DFT results

C₂₂H₂₄Cl₂Cu₂F₂N₄O₁₂ (No. 2)
functional: r²SCAN+rVV10
electrons per atom (filled shells, F 2p): 5.2
band centre from the valence band top (filled shells, F 2p): -6.41 eV

MnCoGe (No. 129)
functional: r2SCAN meta-GGA
electrons per atom (filled shells, Ge 4p): 3.3
band centre from the Fermi level (filled shells, Ge 4p): -3.75 eV

AgAu₄Sb (No. 65)
functional: r2SCAN meta-GGA
electrons per atom (filled shells, Ag 4d): 9.9
band centre from the Fermi level (filled shells, Ag 4d): -4.56 eV
electrons per atom (filled shells, Au 5d): 9.7
band centre from the Fermi level (filled shells, Au 5d): -4.54 eV
electrons per atom (filled shells, Sb 5s): 1.9
band centre from the Fermi level (filled shells, Sb 5s): -9.45 eV

NbPt₂Be (No. 123)
functional: r2SCAN meta-GGA
electrons per atom (filled shells, Nb 4d): 4.2
band centre from the Fermi level (filled shells, Nb 4d): -2.71 eV
electrons per atom (filled shells, Pt 5d): 8.8
band centre from the Fermi level (filled shells, Pt 5d): -4.28 eV

NaCr₃V₂Se₈ (No. 12)
functional: r2SCAN meta-GGA
electrons per atom (filled shells, Cr 3d): 4.7
band centre from the valence band top (filled shells, Cr 3d): -2.32 eV
electrons per atom (filled shells, V 3d): 3.7
band centre from the valence band top (filled shells, V 3d): -1.84 eV
electrons per atom (filled shells, Se 4p): 4.7
band centre from the valence band top (filled shells, Se 4p): -3.10 eV

NiZn₈Ga₂ (No. 12)
functional: r2SCAN meta-GGA
electrons per atom (filled shells, Ga 4p): 3.3
band centre from the Fermi level (filled shells, Ga 4p): -3.85 eV

Cu₁₅Au₄Ge (No. 123)
functional: r2SCAN meta-GGA
electrons per atom (filled shells, Cu 3d): 9.8
band centre from the Fermi level (filled shells, Cu 3d): -2.86 eV
electrons per atom (filled shells, Au 5d): 9.7
band centre from the Fermi level (filled shells, Au 5d): -5.22 eV
electrons per atom (filled shells, Ge 4s): 1.6
band centre from the Fermi level (filled shells, Ge 4s): -9.11 eV

orthorhombic La₂CoO₄
functional: r²SCAN+U
electrons per atom (filled shells, La 5d): 1.2
band centre from the valence band top (filled shells, La 5d): -3.50 eV
electrons per atom (filled shells, La 4f): 0.2
band centre from the valence band top (filled shells, La 4f): -2.63 eV
electrons per atom (filled shells, Co 3d): 7.2
band centre from the valence band top (filled shells, Co 3d): -2.68 eV

Sr₃Pt₂O₆ (No. 15)
functional: r2SCAN meta-GGA
electrons per atom (filled shells, Pt 5d): 8.0
band centre from the valence band top (filled shells, Pt 5d): -3.19 eV
electrons per atom (filled shells, O 2p): 5.1
band centre from the valence band top (filled shells, O 2p): -3.38 eV

Au₈Zn₂Sn (No. 12)
functional: r2SCAN meta-GGA
electrons per atom (filled shells, Au 5d): 9.8
band centre from the Fermi level (filled shells, Au 5d): -4.69 eV
electrons per atom (filled shells, Zn 3d): 10
band centre from the Fermi level (filled shells, Zn 3d): -7.79 eV
electrons per atom (filled shells, Sn 5s): 1.7
band centre from the Fermi level (filled shells, Sn 5s): -7.32 eV

Sr₂Co₂P₂N (No. 12)
functional: r2SCAN meta-GGA
electrons per atom (filled shells, Co 3d): 7.7
band centre from the Fermi level (filled shells, Co 3d): -2.72 eV
electrons per atom (filled shells, P 3p): 4.2
band centre from the Fermi level (filled shells, P 3p): -3.58 eV
electrons per atom (filled shells, N 2p): 4.4
band centre from the Fermi level (filled shells, N 2p): -4.40 eV

La₃SeS₃ (No. 148)
functional: r²SCAN+rVV10
electrons per atom (filled shells, La 5d): 1.8
electrons per atom (filled shells, La 4f): 0.2
band centre from the Fermi level (filled shells, La 4f): -3.24 eV
electrons per atom (filled shells, Se 4p): 4.5
band centre from the Fermi level (filled shells, Se 4p): -3.61 eV
electrons per atom (filled shells, S 3p): 4.6

Ag₃ZnF₇ (No. 8)
functional: r2SCAN meta-GGA
electrons per atom (filled shells, Ag 4d): 9.5
band centre from the valence band top (filled shells, Ag 4d): -2.07 eV
electrons per atom (filled shells, Zn 3d): 10
band centre from the valence band top (filled shells, Zn 3d): -4.17 eV
electrons per atom (filled shells, F 2p): 5.7
band centre from the valence band top (filled shells, F 2p): -3.79 eV

Ti₆VTe₂ (No. 189)
functional: r2SCAN meta-GGA
electrons per atom (filled shells, Ti 3d): 3.0
band centre from the Fermi level (filled shells, Ti 3d): -1.46 eV
electrons per atom (filled shells, V 3d): 4.0
band centre from the Fermi level (filled shells, V 3d): -1.52 eV
electrons per atom (filled shells, Te 5s): 1.6
band centre from the Fermi level (filled shells, Te 5s): -13.33 eV

Mg₂TaPt₃Sb₃ (No. 9)
functional: r2SCAN meta-GGA
electrons per atom (filled shells, Ta 5d): 3.9
band centre from the valence band top (filled shells, Ta 5d): -3.34 eV
electrons per atom (filled shells, Pt 5d): 9.1
band centre from the valence band top (filled shells, Pt 5d): -4.51 eV
electrons per atom (filled shells, Sb 5s): 1.7
band centre from the valence band top (filled shells, Sb 5s): -10.44 eV

InICl₂ (No. 12)
functional: r²SCAN+rVV10
electrons per atom (filled shells, In 5s): 0.9
band centre from the valence band top (filled shells, In 5s): -5.89 eV
electrons per atom (filled shells, In 5p): 1.5
electrons per atom (filled shells, I 5p): 5.1
band centre from the valence band top (filled shells, I 5p): -1.02 eV
electrons per atom (filled shells, Cl 3p): 5.4